Crystal  Space group  Theory  V/N [Å³ per atom]
CsCl-type CoSi  Pm-3m, No. 221  PET-OMat-S (machine-learned potential)  10.8